crystal & symmetry & system & theory & remark & result \\
\hline
single Cl adatom on the Os(0001) surface & - & - & r2SCAN+rVV10 & - & distance to the nearest Os atom (at the easiest hop's saddle) 2.46 Å; height above the clean surface's outermost atom (at the easiest hop's saddle) 2.07 Å; Bader charge (at the easiest hop's saddle) -0.45 e; magnitude of its Hirshfeld spin moment (at the easiest hop's saddle) 0.00 μB \\
(0001) surface of fluorinated α-Al$_{2}$O$_{3}$, 15.3 F atoms/nm² & - & ligand transfer F* + TiCl4 → Cl* + TiFCl3, which hands Cl to a top Al atom (originally bonded to 3 O and 3 F; already with 2 Cl in place of as many F), cell area 1.37 nm² & HSE06-D3(BJ)//r2SCAN+rVV10 & not checked against measurements; a surface atom is also pulled from its site & reaction energy (from the separated reactants to the adsorbed products, before desorption) 0.88 eV \\
hydroxyl-covered anatase TiO$_{2}$(001) with a terminal OH density of 4.7 × 10¹⁴ cm⁻² & - & Hf atom (bonded to 4 I, and to 2 O of the surface) of intact adsorbed HfI4, θ = 0.78 nm⁻² & HSE06 ΔSCF on r2SCAN+rVV10 geometries & its lab check passed, but had no case like this; the real surface's full reconstruction is left out; its calibration, in a metal, may not carry over; less sure for a transition metal in a compound & core-level Hf 4f7/2 binding energy (from the vacuum level of the adsorbate-free surface, calibrated to one measured line) 22.46 eV \\
alpha-quartz silicon(IV) oxide & P3$_{2}$21, trigonal & complex formed by a vacant Si site and substitutional Sn on the Si site, spin state with total moment 0 μB for defect charge -2 and 1 μB for defect charge -3 & HISS & the same atoms are lower as another defect; a lower electronic state was found; it has rearranged away from the named sites; one charge is never the lowest (negative U); an unsure charge correction; one vibration describes it poorly; the carrier changes its orbital on the way; from an extrapolated curve; such barriers missed their lab check, and real ones can be far lower & Marcus capture barrier (electron capture at charge -2) 0.88 eV \\
adsorbate-free Cu(110) surface & - & ordered monolayer of the carboxylic acid C13H26O2 (R-COOH → RCOO* + ½ H2, R = dodecyl) & rev-vdW-DF2 & not checked against measurements; a thicker slab binds a little more weakly; a small difference, which magnifies errors & reaction energy per added molecule (on going from 3.72 to 4.46 per nm², negative if favourable) -2.2 eV; reaction energy per added molecule (on going from 4.46 to 5.58 per nm², negative if favourable) -1.8 eV \\
gaseous c-Si6H12 & - & name: cyclohexasilane & binary-encounter-Bethe (BEB) theory on G0W0 levels//ωB97X-D3(BJ) & not checked against measurements & electron energy at the peak of the ionization cross section 55 eV \\
amorphous indium-zinc oxide (1:5 In:Zn) & - & Zn atom (neighbours O at 1.94, 1.96, 1.99 and 2.07 Å; nearest metal Zn at 2.76 Å; 2.83 Å from the defect) at interstitial H (charge +1; as a hydroxyl; nearest metals In at 2.5 Å, Zn at 2.5 Å, Zn at 2.6 Å, Zn at 2.8 Å and Zn at 2.8 Å) & HSE06 on r2SCAN geometries & such values missed their lab check; a learned potential made the glass; includes a lasting rearrangement of the glass & quadrupole coupling C_Q of ⁶⁷Zn 17.3 MHz; field-gradient asymmetry η 0.37 \\
gaseous Zn(iBu) & - & name: isobutylzinc & binary-encounter-Bethe (BEB) theory on G0W0 levels//ωB97X-D3(BJ) & not checked against measurements & total electron-impact ionization cross section at 8 eV 0.192 Å²; total electron-impact ionization cross section at 10 eV 0.592 Å²; total electron-impact ionization cross section at 12 eV 1.19 Å²; total electron-impact ionization cross section at 15 eV 2.88 Å²; total electron-impact ionization cross section at 20 eV 6.16 Å²; total electron-impact ionization cross section at 30 eV 10.8 Å² \\
interstitial C near the interface of SiO2 on Si(001) (model 2) & - & 1.3 Å into the Si from interface 1, bonded to 3 Si at charge +1, bonded to 3 Si at charge -2 & TASK & one site in one model; one charge is only metastable; includes a wider rearrangement of the stack; the defect moves or rebonds away from this site; the same calculation in HSE06 missed its lab check & transition level above valence band of Si (+1/0) -0.40 eV \\
reaction [Ni(NH$_{2}$OH)(H$_{2}$O)$_{5}$]²⁺ ⇌ [Ni(NH$_{2}$OH)(OH)(H$_{2}$O)$_{4}$]⁺ + H⁺ in aqueous solution & - & ligand, in any protonation state: hydroxylamine & ωB97M-V/SMD//B3LYP-D4 with no outer waters and a literature proton hydration energy & this method missed its lab check; the method's mean absolute error on like measurements is 4.1 log units & pKa at 25 °C 5.3; standard Gibbs energy of reaction at 25 °C 30.3 kJ/mol \\
gaseous Ru(PF3)4 & - & - & ωB97X-D3(BJ) & - & dipole moment 1.68 D \\
reaction Sc(cyclo[CCHCHCHCH])(Cp)* → Sc(Cp)* + cyclo[CCHCHCHCH]* on Sc/Si-terminated ScSi(010) (axes c < a < b) & - & - & harmonic transition-state theory on RPBE//rev-vdW-DF2 & a much lower path may exist; no saddle, and the path may rise further & log10 of the forward rate constant in s⁻¹ (200 °C) -9.5; log10 of the forward rate constant in s⁻¹ (300 °C) -5.4; log10 of the forward rate constant in s⁻¹ (400 °C) -2.5; log10 of the backward rate constant in s⁻¹ (300 °C, per site at unit coverages) 5.0 \\
amorphous Sc2O3 & - & one H2 molecule, at one cell's bottleneck, in a ring of 3 Sc and 3 O atoms, centred 1.83 Å from the nearest atom of the undisturbed glass, closest contact H to O 1.87 Å & PBE0-D3(BJ) on r2SCAN+rVV10 geometries & not checked against measurements; a learned potential made the glass; bonds of the glass change; for the intact gas, which may also react with the glass & barrier to permeation (highest point of the easiest path through the glass, relative to the free gas) 1.92 eV; barrier to diffusion (highest point of the easiest path through the glass, relative to the lowest site) 1.39 eV \\
interstitial O at the interface between SiO$_{2}$ and Si$_{0.5}$Ge$_{0.5}$(001) strained to the Si lattice & - & 0.8 Å into the Si$_{0.5}$Ge$_{0.5}$ from interface 2, 2 Si neighbours at charge 0, 2 Si at charge -2 & hybrid DFT (HSE06) & one site in one model; one charge is only metastable; the defect moves or rebonds away from this site; not converged with the cell's size; its depth differs with its charge; this method missed its lab check; includes rebonding & mass-weighted displacement ΔQ between the charge states (0/-2) 14.4 amu^½ Å \\
amorphous multicomponent oxide with In, Ga and Zn cations in a mole ratio of 1:4:1 & - & metal with a share of the trapped electrons at interstitial H (charge -1; with two electrons trapped on metals) & r2SCAN ΔSCF & not checked against measurements; a learned potential made the glass; without the cell's charged background, about 0.2 eV higher per unit of positive charge; some sites may ionize in a larger cell; most sites include a lasting rearrangement of the glass; most sites are probably less stable than at charge +1 & core-level Ga 2p binding-energy shift (relative to its element's mean in the defect-free film, mean over 17 sites where that is Ga) -0.53 eV; core-level Ga 2p binding-energy shift (relative to its element's mean in the defect-free film, lowest of 17 sites where that is Ga) -1.13 eV; core-level Ga 2p binding-energy shift (relative to its element's mean in the defect-free film, highest of 17 sites where that is Ga) 0.06 eV \\
gaseous Cr(CO)4(PF3) & - & name: tetracarbonyl(trifluorophosphine)chromium & binary-encounter-Bethe (BEB) theory on Hartree-Fock orbitals with an ωB97M-V threshold & not checked against measurements & electron-impact ionization rate coefficient (Maxwellian electrons, kT = 2 eV) 4.8e-16 m³/s; electron-impact ionization rate coefficient (Maxwellian electrons, kT = 3 eV) 2.9e-15 m³/s; electron-impact ionization rate coefficient (Maxwellian electrons, kT = 5 eV) 1.7e-14 m³/s; electron-impact ionization rate coefficient (Maxwellian electrons, kT = 10 eV) 9.4e-14 m³/s \\
cleavage of the ring–SiCl$_{3}$ bond in cyclo[C(CH$_{3}$)(SiCl$_{3}$)CHCHCHCH]*, giving (MeCp)* and SiCl$_{3}$*, on the (210) face of HfSi terminated by Si (axes b < c < a) & - & - & r2SCAN+rVV10//rev-vdW-DF2 & the same calculation in rev-vdW-DF2 missed its lab check & activation barrier from the adsorbed reactant 1.11 eV; energy of the transition state relative to the gas-phase reactant -0.16 eV \\
amorphous gallium-zinc oxide (1:2 Ga:Zn) & - & Zn atom (with a share of the trapped electrons; neighbours O at 1.97, 2.02 and 2.18 Å; nearest metal Zn at 2.45 Å; 1.6 Å from the defect) at an O vacancy with one H 3.9 Å away (charge -1; as H on metal; the missing O was bonded to 1 Ga and 3 Zn; the metals nearest to the vacant site are Zn at 1.5 Å, Zn at 1.6 Å, Zn at 1.8 Å, Zn at 2.0 Å and Zn at 3.3 Å) & LAK ΔSCF on r2SCAN geometries & not checked against measurements; a learned potential made the glass; metals trap two of the electrons, and in HSE06 such forms are almost never as stable as charge +1; without the cell's charged background, about 0.2 eV higher per unit of positive charge & core-level Zn 2p binding-energy shift (relative to its element's mean in the defect-free film) 0.22 eV \\
the reaction Ru(CH3NC(CH3)NCH2)(Me-amd)(CO)2* → Ru(Me-amd)(CO)2* + CH3NC(CH3)NCH2* on Ru(0001) & - & Me-amd: N,N'-dimethylacetamidinate & harmonic transition-state theory on rev-vdW-DF2 & this method missed its lab check on barriers; a ligand is bound by another atom than usual; the barrier may be far too high, as the path may not begin at the reactant's lowest pose; no saddle, as the path falls straight to the products & log10 of the backward rate constant in s⁻¹ (300 °C, per site at unit coverages) 3.7 \\
an extra Ti atom in hydrogenated amorphous silicon carbonitride (SiCN:H) with 39% H & - & charge 0, mean over cells & r2SCAN+rVV10 on r2SCAN geometries & not checked against measurements; the glass is a bond-switching model; a lower path may be missing & barrier to migrate 10 Å from its lowest site 3.74 eV \\
SiH$_{3}$ adsorbed on the N(CH$_{3}$)$_{2}$-precovered Si-terminated NbSi$_{2}$(10$\bar{1}$2) surface (3.9 N(CH$_{3}$)$_{2}$/nm²) & - & A = 1.53 nm² & optB88-vdW//rev-vdW-DF2 & the same calculation in rev-vdW-DF2 missed its lab check on clean surfaces & formation energy (against SiH4(g) and H2(g)) -0.39 eV; change in adsorption energy from the clean surface (positive if weaker) 0.46 eV \\
hydroxylated monoclinic HfO2(-111), with 2.3 terminal OH and 2.3 bridging OH per nm² & - & C atom (bonded to H, 2 C and Hf; one of 10 alike) of intact adsorbed HfCp2Me2, coverage 0.76 per nm² & r2SCAN ΔSCF on r2SCAN+rVV10 geometries & not checked against measurements & core-level C 1s binding-energy shift (relative to C bonded to H, 2 C and Hf in gaseous HfCp2Me2) -0.10 eV; initial-state part of the C 1s shift (relative to C bonded to H, 2 C and Hf in gaseous HfCp2Me2) 0.72 eV; final-state (screening) part of the C 1s shift (relative to C bonded to H, 2 C and Hf in gaseous HfCp2Me2) -0.82 eV \\
solid GaF$_{3}$ & R-3c & etch reaction GaF3(s) + 2 H2(g) → GaH2F(g) + 2 HF(g) & RPBE//r2SCAN+rVV10 & only r2SCAN+rVV10 has a lab check's verdict & overall reaction energy per atom removed 1.98 eV \\
clean monoclinic ZrO$_{2}$($\bar{1}$11) & - & ordered monolayer of the carboxylic acid C12H22O2 (R-COOH → RCOO* + H*, R = undec-10-enyl, H* on a surface anion) & rev-vdW-DF2 & this kind of calculation missed its lab check & packing density with the lowest energy per molecule (out of 2.25 and 4.51) 2.25 molecules/nm² \\
Ge(100)(2×1)-F, one F atop each dimer atom & - & etch step (*Ge)2GeF2 + Cl(g) → (*Ge)GeClF2 + *Ge• (Cl• breaking the Ge-Ge back bond; once the site has reacted with 1 F2), cell area 1.28 nm² & r2SCAN+rVV10 & not checked against measurements; its electronic state is in doubt; without the halogen atom's spin-orbit coupling & reaction energy (from the separated reactants to the product) -1.78 eV \\
OH-terminated amorphous InGaZnO$_{4}$ (6.9 OH nm⁻²) & - & Hf atom (in Cl2HHfO; bonded to O and 2 Cl, and to 3 O of the surface) of the adsorbed product of the step O-HfCl3* + H2O → O-HfCl2(OH)* + HCl (earlier: HfCl4 binds at O-H and loses Cl as HCl), θ = 0.86 nm⁻² & PBEsol ΔSCF on r2SCAN+rVV10 geometries & its lab check passed, but had no case like this; one small patch, and a learned potential made the glass; the surface is metastable, as it has a lower form; its calibration, in a metal, may not carry over; the product may have lower forms; less sure for a transition metal in a compound & core-level Hf 4f7/2 binding energy (from the vacuum level of the adsorbate-free surface, calibrated to one measured line) 20.71 eV \\
CH/RhAl(110) adsorption system (Al/Rh-terminated, 5.9 Al(CH$_{3}$)/nm² preadsorbed) & - & A = 1.01 nm² & r2SCAN+rVV10//rev-vdW-DF2 & the same calculation in rev-vdW-DF2 missed its lab check on clean surfaces; an adsorbed state may be short-lived & formation energy (against CH4(g) and H2(g)) 2.72 eV; change in adsorption energy from the clean surface (positive if weaker) 0.89 eV \\
amorphous Ga-Zn oxide (Ga:Zn = 5:1) & - & O atom (bonded to 2 Ga and 1 Zn; to 2 Ga and 2 Zn without the defect; 2.49 Å from the defect) at an O vacancy holding one H (charge +1; as H on metal; the missing O was bonded to 3 Ga; nearest metals Ga at 1.6 Å, Ga at 2.0 Å, Ga at 3.0 Å, Ga at 3.1 Å and Zn at 3.3 Å) & HSE06 on r2SCAN geometries & such values missed their lab check; a learned potential made the glass; includes a lasting rearrangement of the glass & quadrupole coupling C_Q of ¹⁷O 5.11 MHz \\
bare NiAl(110) & - & C atom (bonded to 2 H, N and C) of intact adsorbed EtNH2, coverage 1.08 per nm² & r2SCAN ΔSCF on r2SCAN+rVV10 geometries & not checked against measurements; the hole is probably overscreened in this small cell & core-level C 1s binding-energy shift (relative to C bonded to 2 H, N and C in gaseous EtNH2, after adding the adsorbate-free surface's work function) -0.39 eV; final-state (screening) part of the C 1s shift (relative to C bonded to 2 H, N and C in gaseous EtNH2, after adding the adsorbate-free surface's work function) -2.20 eV \\
formation of Al(Cp)* and CH$_{3}$CH(CH$_{2}$)CH$_{3}$* from Al(CH$_{3}$CH(CH$_{2}$)CH$_{3}$)(Cp)* over the mixed Al/Ir-terminated (110) facet of IrAl & - & - & harmonic transition-state theory on rev-vdW-DF2 & this method missed its lab check on barriers; an adsorbate's ring lies on the surface, and has nearly left its metal; the barrier may be far too high, as the top wasn't joined to the reactant; no saddle, as the path falls straight to the products & log10 of the forward rate constant in s⁻¹ (200 °C) 0.3; log10 of the forward rate constant in s⁻¹ (300 °C) 2.7; log10 of the forward rate constant in s⁻¹ (400 °C) 4.3 \\
amorphous gallium-zinc oxide (2:1 Ga:Zn) & - & Ga atom (bonded to 5 O at 1.87 to 2.16 Å), pristine, quenched model 8 & HSE06 on r2SCAN geometries & such values missed their lab check; a learned potential made the glass & quadrupole coupling C_Q of ⁷¹Ga -3.4 MHz \\
[Au(C$_{2}$H$_{8}$N$_{2}$)$_{2}$]3+ in water & - & square planar, singlet, ligand bound by 4 amine N; ligand, in any protonation state: ethylenediamine & B3LYP-D4/C-PCM with 12 explicit outer waters & - & mean bond length from Au to the ligand's amine N 2.059 Å; number of hydrogen bonds donated to the outer waters 8; number of hydrogen bonds accepted from the outer waters 0.00 \\